First-principles data

r²SCAN predicts that the (11-20) surface of In4AlP5 [R3m] (8.3 Å film) has an electron affinity of 3.86 eV. HSE gives the (11-20) surface plane of trigonal Pb2SnSe3 [P-3m1] (4.3 Å film) an electron affinity of 3.17 eV.